VMoSi3Ge (Cm), +1.5% biaxial strain in the (100) plane
functional: vdW-DF2
near-Fermi-level density of states (DOS, window half-width ≈ 0.2 eV): 0.418 states/eV per atom
E_strain: 5.794 meV atom⁻¹
⟨σ_∥⟩ (tension positive): 4.228 GPa

VMo (Cmm2, orthorhombic)
functional: HSE06
remark: doubtful: it includes the strain energy of another functional's geometry
formation enthalpy: -0.09 eV/atom

ordered In₀.₂₅Al₀.₂₅Ga₀.₅Sb (Amm2, orthorhombic)
functional: r2SCAN
calculated direct gap E_g,dir: 0.414 eV

ordered Hf₀.₅Ti₀.₅TaGe (P4mm, tetragonal)
functional: AM05
near-Fermi-level density of states (DOS, window half-width ≈ 0.4 eV): 0.503 states/eV per atom

NaVI₃ (P6₃/mmc, hexagonal)
functional: MACE-MPA-0 (machine-learned potential)
remark: not the ground state
elastic constant C11: 25.96 GPa
elastic constant C12: 16.26 GPa
elastic constant C13: 7.90 GPa
elastic constant C33: 22.77 GPa
elastic constant C44: -8.88 GPa

AgIn₂AsTe₂ (I4̄m2, tetragonal)
functional: PBEsol
elastic constant C44: 22.48 GPa
isotropic Poisson ratio (VRH): 0.342
longitudinal sound speed in the polycrystalline material: 3.461 km/s
transverse sound velocity v_t of the polycrystalline aggregate: 1.697 km/s
elastic Debye temperature θ_D: 180.0 K

Li₃TaSe₃S (Cm, monoclinic)
functional: PBEsol
hole effective mass m_h* harmonically averaged over directions: 1.324 m_0
G_VRH: 8.65 GPa
Hill Young's modulus E_H: 23.48 GPa
isotropic Poisson ratio (VRH): 0.356
longitudinal sound speed in the polycrystalline material: 3.065 km/s

PoO₂ (Fm3̄m, cubic)
functional: r2SCAN
remark: without LO-TO splitting
highest optical phonon frequency at Γ: 465 1/cm

ordered Sc₀.₅Ga₀.₅N (Cm, monoclinic), +1% [010] uniaxial strain
functional: HSE06
average volume per atom: 12.5 Å3/atom

tetragonal WO₃ (P4/nmm, tetragonal), under +4.5% shear between [001] and [110]
functional: r2SCAN
E_strain: 5.356 meV atom⁻¹
stress in shear: 2.737 GPa

orthorhombic SiS2 (Ibam), +3% uniaxial strain along [100], other dimensions held
functional: rVV10
E_strain: 1.084 meV atom⁻¹
uniaxial stress σ (positive in tension): 0.447 GPa

Zr₆In₂N (Fm3̄m, cubic), in the Ti₆In₂N lattice
functional: PBEsol
remark: doubtful
electron-phonon coupling parameter: 1.502
conduction-electron mean free path at room temperature: 1.190 nm

PbGe2F6 (C2/m)
functional: DD-r2SCANH
calculated direct gap E_g,dir: 6.182 eV

LiO₈ (F222, orthorhombic)
functional: HSE06
near-Fermi-level density of states (DOS, window half-width ≈ 0.2 eV): 0.183 states/eV per atom

HfZr2Pt3Ni3Zn3 (Imm2)
functional: PBEsol
remark: doubtful: the cell and its end members may not have kept one structure
energy of mixing ΔE_mix (reference states: HfPtNiZn and ZrPtNiZn, both in space group F4̄3m): -0.035 meV atom⁻¹

Mo₈CuAg (P1̄, triclinic)
functional: PBEsol
near-Fermi-level density of states (DOS, window half-width ≈ 0.4 eV): 0.891 states/eV per atom
G_VRH: 72.71 GPa
Hill Young's modulus E_H: 198.2 GPa
max. Γ phonon freq. (computed cell): 242.8 1/cm
energy of mixing ΔE_mix (reference states: Mo₄Ag and Mo₄Cu, both in space group I4/m): 10.61 meV atom⁻¹
isotropic Poisson ratio (VRH): 0.363

NbIrCo (P63/mmc), at 12 GPa
functional: r2SCAN
volume strain ε_V: -3.811 %

ordered Hf₀.₅Zr₀.₅O₂ (I4̄m2, tetragonal), under 5 GPa pressure
functional: MS-B86bl
calculated electronic band gap: 4.42 eV

Heusler TaCo₂Ga, biaxially strained by -2.4% in the (001) plane
functional: PBEsol+DMFT
maximum PM-phase persistent d-shell moment: 0.458 μB
highest instantaneous on-site magnetic moment of the d electrons: 1.450 μB
effective mass enhancement: 1.812

LaScGa2 (P4/mmm), -1% uniaxial strain along [001]
functional: PET-MAD-S 1.6 (machine-learned potential)
lowest zone-center optical phonon frequency (negative if imaginary): 72.25 1/cm

ZnRhF₆ (R3̄, rhombohedral)
functional: r2SCAN
net spin moment: 0.12 μ_B/atom

KNa₂VO₄ (I4̄2m, tetragonal), under 5 GPa pressure
functional: LDA+U
remark: without LO-TO splitting
highest optical phonon frequency at Γ: 850 1/cm

ZnAl2SnN4 (I-4), on the lattice of ZnGa2SnN4
functional: HSE06
calculated electronic band gap: 2.76 eV

SnPtS₂Se₂ (C2/m, monoclinic)
functional: vdW-DF3-opt2
average volume per atom: 23.0 Å3/atom

BaIn2Sb (P4mm)
functional: PET-OMat-S (machine-learned potential)
lowest zone-center optical phonon frequency (negative if imaginary): 58.18 1/cm

NiAuSn (I4/mmm), -1.5% uniaxial strain along [100]
functional: LDA
calculated electronic band gap: 0.00 eV

Ba₂SrInC (P4/mmm, tetragonal)
functional: r2SCAN
c-axis resistivity scaling figure of merit (ρ_0λ): 12.27 10⁻¹⁶ Ω m²

KGaC₂O₆ (R3̄, rhombohedral)
functional: SevenNet-0 (machine-learned potential)
bulk modulus K: 50 GPa

PdPt₅Cu₂ (I4/mmm, tetragonal)
functional: EAM (force field)
G_VRH: 64.35 GPa
Hill Young's modulus E_H: 176.9 GPa
max. Γ phonon freq. (computed cell): 220.0 1/cm
energy of mixing ΔE_mix (reference states: Pt₃Cu and Pd₃Cu, both in space group P4/mmm): 6.831 meV atom⁻¹
isotropic Poisson ratio (VRH): 0.375
longitudinal sound speed in the polycrystalline material: 4.213 km/s

SrGa₂Ge₂ (P3̄m1, trigonal)
functional: PBEsol
average volume per atom: 22.7 Å3/atom

Hf₄TaW₃Si₄ (I4̄2m, tetragonal), biaxially strained by -0.75% in the (001) plane
functional: mTASK
near-Fermi-level density of states (DOS, window half-width ≈ 0.4 eV): 0.392 states/eV per atom

CdGa₂Se₃Te (P1, triclinic)
functional: PBEsol
calculated electronic band gap: 1.18 eV